LaAlO3 with the perovskite structure, (111) epitaxial film at a biaxial misfit strain of -2%, C2/m phase, pseudocubic axes chosen so that a ≤ b ≤ c | LDA (remark: the same calculation in r2SCAN+rVV10 missed its lab check; r2SCAN+rVV10 missed a lab check of how strain shifts anatase's soft mode) | soft phonon frequency for polarization along a 185 cm^-1 | b-axis soft-mode frequency 185 cm^-1 | soft phonon frequency for polarization along c 185 cm^-1 | soft-mode share of the a-axis lattice permittivity 0.46 | Δε_soft/ε_ion along b 0.20 | ratio of the soft-mode dielectric strength to the ionic permittivity along c 0.17
polar orthorhombic (Pca21) HfO2 with Si on 6.25% of the cation sites, with the dopants filling adjacent cation planes in turn, normal to the polar phase's b axis, stress-free, Hf30Si2O64 cell, uniform polarization reversal with oxygen crossing the cation planes, through Pbcm | r2SCAN+rVV10 (remark: not checked against measurements) | energy barrier to polarisation reversal, ΔEb 188.8 meV per formula unit | energy offset of the reversed-polarization state from the starting state, without dopant migration 7.4 meV per formula unit | half of the polarisation reversal 2P_s along the c-axis 78.1 μC cm⁻²
pristine p(2×2)-reconstructed Si(100) with buckled dimers, reacted Si2H6 (split into 2 × SiH3 (on Si)), surface coverage 0.85 nm⁻² | r2SCAN on r2SCAN+rVV10 geometries (remark: other products may be lower) | change in vacuum level on adsorption (after minus before) -0.17 eV
COOH* fragmentation step giving CO* + OH* on a CoAl(110) slab with an Al/Co mixed termination | r2SCAN+rVV10//rev-vdW-DF2 (remark: the same calculation in rev-vdW-DF2 missed its lab check; the slab's lower magnetic state isn't used) | activation barrier relative to the adsorbed reactant 0.61 eV
Ti(OMe)4 adsorbed on bare Ir(111), coverage 0.98 per nm², intact | r2SCAN+rVV10 | surface distortion energy 0.27 eV | adsorbate deformation energy 2.75 eV | interaction energy of adsorbate and substrate frozen in their adsorbed geometries -5.59 eV | E_ads,nl (nonlocal dispersion part of the adsorption energy) -1.06 eV
[Cr(C2H7NO)(H2O)5]3+ cation in aqueous media, octahedral, quartet, ligand bound by 1 alcohol O, protonated at amine N; ligand, in any protonation state: ethanolamine | ωB97M-V/SMD//B3LYP-D4 with no outer waters | highest occupied molecular orbital (HOMO) energy -9.926 eV | LUMO energy (may be a diffuse state) 0.053 eV | solvation energy from a continuum solvent model -1766.7 kJ mol⁻¹ | dipole moment μ about the centre of mass 7.52 D
amorphous SiO2 surface with an OH density of 4.1 nm⁻², reaction [C4H9O3P]H* + Hf(NMe2)4 → [C4H9O3P]Hf(NMe2)3* + HNMe2 (Hf(NMe2)4 = tetrakis(dimethylamido)hafnium) at a full inhibitor layer of butylphosphonic acid (bound by BuPO3H2 + OH* → PC4H10O3* + H2O; 3.4 per nm²), 1.45 nm² of surface per supercell | HSE06-D3(BJ)//r2SCAN+rVV10 (remark: not checked against measurements; one patch of a glass that a learned potential made; the slab has a lower form; the top may be a constrained point on the way into the layer) | transition-state level, with the zero of energy at the separated reactants -0.44 eV
NaAg2 [Fd-3m], r2SCAN structure | GGA-PBEsol | vF (Fermi-surface average) 10.1 ×10⁵ m/s
gas-phase reaction TiMe(NMe2)3 → TiMe(NMe2)2 + NMe2 | a collision-limit estimate on PBE0-D3(BJ) (remark: not checked against measurements) | upper limit of log10 k∞ (k∞ in s⁻¹) at 200 °C -14.9 | upper limit of log10 k∞ (k∞ in s⁻¹) at 300 °C -8.7 | upper limit of log10 k∞ (k∞ in s⁻¹) at 400 °C -4.3
gaseous O2 | ωB97M-V//PBE0-D3(BJ) | multiplicity of the electronic ground state 3
free pair of neutral sodium and arsenic atoms, lowest state found, referenced to the free atoms | scalar-relativistic PBE0 (remark: not checked against measurements) | E_int at R = 0.2 Å 6956.1 eV | E_int at R = 0.25 Å 4418.4 eV | E_int at R = 0.3 Å 2896.1 eV | E_int at R = 0.35 Å 1964.5 eV | E_int at R = 0.4 Å 1373.8 eV | E_int at R = 0.45 Å 989.2 eV
TaSi2 [P6222], Ge migration by the vacancy mechanism, on Si's site, paired with a vacancy of Si | r²SCAN (remark: not checked against measurements; activation energies built on it missed their lab check) | in-plane migration barrier, (001) plane 0.86 eV | upper limit on the migration energy for diffusion in all three dimensions 0.98 eV | highest saddle-point energy for solute jumps, relative to the most stable solute–vacancy pair 0.46 eV
Si vacancy (V_Si) near the interface of SiO2 with the polar basal faces of 4H-SiC, in 4H-SiC at a depth of 3.8 Å from its C-face (000-1) interface with SiO2 (no. 2), 4 C in the site's first shell | HSE (remark: one site in one model; the defect moves or rebonds away from this site; this method missed its lab check) | (+1/0) charge transition level above the a-SiO2 VBM 4.39 eV | EC − Et (+1/0, a-SiO2) 3.08 eV | (0/-1) charge transition level above the VBM of 4H-SiC 2.14 eV | 0/-1 transition level below the CBM of 4H-SiC 0.99 eV | (0/-1) charge transition level above the a-SiO2 VBM 4.55 eV | EC − Et (0/-1, a-SiO2) 2.92 eV
an adlayer of SiCl on Si-terminated CoSi2(111), 1.12 nm² cell | rev-vdW-DF2 (remark: not checked against measurements; lies above a mixture of thinner and denser layers in rev-vdW-DF2) | average formation energy per adsorbate at a coverage of 3.6 nm⁻², relative to gas-phase SiH4, HCl and H2 -1.55 eV | average formation energy per adsorbate at a coverage of 9.0 nm⁻², relative to gas-phase SiH4, HCl and H2 -1.32 eV
amorphous Ga-Zn oxide (Ga:Zn = 1:1), 90 O atoms, defect-free, quenched sample 1 | HSE06 on r2SCAN geometries (remark: such values missed their lab check; a learned potential made the glass) | overall mean magnitude of the ¹⁷O NMR quadrupolar coupling C_Q 4.37 MHz | mean abs(C_Q) of ¹⁷O (55 sites, O–metal CN = 3) 5.26 MHz | mean abs(C_Q) of ¹⁷O (33 sites, O–metal CN = 4) 2.86 MHz
monoclinic gallium oxide, W at the Ga position (WGa), octahedrally coordinated Ga site, q = +3, defect density 1e20 cm⁻³, without phonon-carrier scattering, orientation-averaged | r2SCAN + T-matrix and Boltzmann transport (remark: this method missed its lab check on dopants that give free carriers; the defect's scattering is probably a little low; the change in the bonds probably reaches beyond the atoms calculated) | lattice thermal conductivity (LTC) at T = 200 K 14.9 W/mK | lattice thermal conductivity (LTC) at T = 400 K 8.72 W/mK | lattice thermal conductivity (LTC) at T = 600 K 6.34 W/mK
4H-SiC(0001), with one H on each top Si atom, after adsorbing 6.1 O per nm², reaction O(g) → O(surface), periodic surface cell, 0.98 nm² in area | rev-vdW-DF2//r2SCAN+rVV10 (remark: r2SCAN+rVV10 missed its lab check on metals; a rebuilt layer, which a real surface needn't reach; on the hexagonally stacked one of this polytype's two terraces; this coverage is unstable against its neighbours, or a lower structure was missed) | mean reaction energy between zero coverage and this coverage -6.73 eV
alpha-alumina, defect pair of Si at the Al position and the H interstitial (Si(Al)–H(i)), charge 0, atom: O with 3 Al at 1.74 to 1.82 Å and 1 O at 2.27 Å, 1.8 Å from the defect | PBEsol ΔSCF on r2SCAN geometries (remark: such values missed their lab check) | binding-energy shift of the O 1s photoemission peak from its position in the defect-free material -1.66 eV
free-standing monolayer 1H-MoS2 with a 21.8°, Mo-Mo-bonded 5-7 tilt boundary and one adsorbed Re atom | rev-vdW-DF2 on r2SCAN+rVV10 geometries (remark: the same calculation in r2SCAN+rVV10 missed its lab check) | energy relative to an adatom on the pristine sheet at its deepest site -4.42 eV
rutile TiO2 with 1 Ca for Ti and 2 interstitial H in 16 formula units, lowest arrangement found, stress-free, space group P1, the ideal rutile cell's axes a ≤ b | GGA-PBEsol (remark: the same calculation in PBEsol on the r2SCAN+rVV10 structure missed its lab check; the rutile cell can't hold a distortion that may lower it) | electronic contribution to the permittivity along a 6.62 | clamped-ion permittivity along the b axis 6.63 | high-frequency relative permittivity parallel to the c axis 7.70
free pair of neutral sulfur and zirconium atoms, lowest state found, referenced to the free atoms | scalar-relativistic CCSD(T) (remark: not checked against measurements) | E_int at R = 1.3 Å 31.03 eV | E_int at R = 1.4 Å 18.61 eV | E_int at R = 1.5 Å 9.827 eV | E_int at R = 1.6 Å 3.914 eV | E_int at R = 1.8 Å -2.635 eV | E_int at R = 2 Å -5.136 eV
the gas-phase dissociative electron attachment e⁻ + AlCl2(OtBu) → AlCl2 + OtBu⁻ | PBE0-D3(BJ)//ωB97X-D3(BJ) (remark: not checked against measurements) | thermochemical threshold at 0 K 3.01 eV
amorphous 5:1:6 indium-gallium-zinc oxide, Zn atom (bonded to 4 O at 1.91 to 1.99 Å) (the higher in coupling of 2 such), defect-free, melt-quenched sample 2 | HSE06 on r2SCAN geometries (remark: such values missed their lab check; a learned potential made the glass) | ⁶⁷Zn quadrupole coupling constant (C_Q) -12.8 MHz
the gas-phase dissociative ionization e⁻ + Te(iPr)Cl → Te(iPr) + Cl⁺ + 2 e⁻ | B2GP-PLYP-D3(BJ)//ωB97X-D3(BJ) (remark: not checked against measurements; a structure keeps a stray imaginary mode) | thermochemical threshold at 0 K 15.51 eV